Simulation summary

* bilayer of one H-MoTe2 layer on one polar α-In2Se3-type Ga2Te3 layer, 2×2 on √3×√3 cells, rotated by 30°, the polar layer strained to fit, the polar layer's dipole away from H-MoTe2, which lies on its sixfold side: optB86b-vdW (remark: not checked against measurements; rough, as the gap is nearly or fully closed) theoretical E_gap 0.1 eV
* Al,Ti-codoped polar orthorhombic (Pca2_1) Hf0.5Zr0.5O2 with Al on 6.25% and Ti on 3.12% of the cation sites and compensating vacancies on 1.56% of the O sites, stress-free, one quasi-random Zr15Hf14Al2TiO63 cell, lowest unconstrained path found for polarization reversal in 32 formula units: HSE06 on r2SCAN+rVV10 geometries theoretical E_gap (at the transition state) 4.9 eV
* monoclinic (P21/c) ZrO2 with Al on 3.12% of the cation sites and V on 3.12% of the cation sites, stress-free, one quasi-random Zr30AlVO64 cell: r2SCAN+rVV10 (remark: not checked against measurements) theoretical E_gap (counting any defect levels) 2.1 eV
* polar o-Hf0.5Zr0.5O2 co-doped on the cation sublattice with Sr (6.25%) and Ta (12.5%), stress-free, one quasi-random Hf13Zr13Ta4Sr2O64 cell, lowest unconstrained path found for polarization reversal in 32 formula units: HSE06 on r2SCAN+rVV10 geometries theoretical E_gap (at the transition state) 5.2 eV
* non-polar orthorhombic HfO2 (space group Pbcn) doped with 6.25 cat.% Sn, clamped to the polar phase's (001) plane at -2% biaxial strain, in its own lowest orientation, one quasi-random Hf30Sn2O64 cell: r2SCAN+rVV10 (remark: not checked against measurements) theoretical E_gap (counting any defect levels) 5.1 eV
* (Mg, Mo):ZrO2, antipolar orthorhombic Pbca, Mg/(all cations) = 3.12%, Mo/(all cations) = 3.12%, stress-free, one quasi-random Zr30MgMoO64 cell: HSE06 on r2SCAN+rVV10 geometries (remark: not checked against measurements) theoretical E_gap (counting any defect levels) 3.2 eV
* tetragonal (P42/nmc) Hf0.5Zr0.5O2 with Al on 6.25% of the cation sites and Cl on 3.12% of the anion sites, stress-free, one quasi-random Hf15Zr15Al2O62Cl2 cell: HSE06 hybrid DFT (remark: not checked against measurements; the tetragonal cell is distorted, and is tetragonal only on average) theoretical E_gap (counting any defect levels) 5.8 eV
* polar o-HfO2 co-doped on the cation sublattice with La (9.38%) and V (9.38%), stress-free, one quasi-random Hf26La3V3O64 cell, lowest unconstrained path found for polarization reversal in 32 formula units: HSE06 on r2SCAN+rVV10 geometries (remark: the polar phase is strongly distorted) theoretical E_gap (at the transition state) 3.4 eV
* P42/nmc tetragonal HfO2 containing 6.25% calcium and 12.5% tantalum on the metal sites, stress-free, one quasi-random Hf26Ta4Ca2O64 cell: DFT (PBEsol) (remark: not checked against measurements; the tetragonal cell is distorted, and is tetragonal only on average) theoretical E_gap (counting any defect levels) 3.9 eV
* (Mg, Si) co-doped layered hexagonal Al0.67Sc0.33N with 2.08% Mg and 2.08% Si on the cation sites, layers held flat, stress-free, one quasi-random Al30Sc16SiMgN48 cell: HSE06 on r2SCAN+rVV10 geometries (remark: this method missed its lab check) theoretical E_gap (counting any defect levels) 2.9 eV
* polar o-phase of Hf0.5Zr0.5O2 (Pca2₁), (011) film at -3% biaxial strain, one quasi-random Hf16Zr16O64 cell, lowest unconstrained path found for polarization reversal in 32 formula units: HSE06 on r2SCAN+rVV10 geometries theoretical E_gap (at the transition state) 5.4 eV
* Be-doped layered hexagonal Zn0.67Mg0.33O (4.17% of cation sites, layers held flat), stress-free, one quasi-random Zn30Mg16Be2O48 cell: HSE06 on r2SCAN+rVV10 geometries (remark: this method missed its lab check) theoretical E_gap (counting any defect levels) 3.3 eV
* anatase TiO2 with 4 Sb for Ti and 1 Ti vacancy in 16 formula units, lowest arrangement found, stress-free, space group P1: DD-PBE0 on r2SCAN+rVV10 geometries (remark: not checked against measurements) theoretical E_gap 4.2 eV
* Ba-substituted polar orthorhombic Hf0.5Zr0.5O2 with Ba on 3.12% of cation sites and 1.56% of the O sites vacant to compensate it, (111) film at +1% biaxial strain, one quasi-random Zr16Hf15BaO63 cell, lowest unconstrained path found for polarization reversal in 32 formula units: HSE06 on r2SCAN+rVV10 geometries (remark: the saddle is unconfirmed) theoretical E_gap (at the transition state) 5.7 eV
* zinc blende AlN with Be on 12.5% of the cation sites and Zr on 12.5% of the cation sites, stress-free, one quasi-random Al36Be6Zr6N48 cell: r2SCAN meta-GGA (remark: the same calculation in HSE06 missed its lab check) theoretical E_gap (counting any defect levels) 2.9 eV
* wurtzite-type AlN with magnesium substituted on 8.33% and hafnium on 8.33% of the cation sites, (0001) film at -1% biaxial strain, one quasi-random Al40Mg4Hf4N48 cell, lowest unconstrained path found for polarization reversal in 48 formula units: HSE06 on r2SCAN+rVV10 geometries theoretical E_gap (at the transition state) 3.5 eV